| crystal | space group | functional | calculated bandgap [eV] |
|---|---|---|---|
| BaMg2Ag3 | Cmcm | DFT (r2SCAN) | 0.00 |
| MgHfF6 | Fm-3m | hybrid DFT (HSE06) | 9.73 |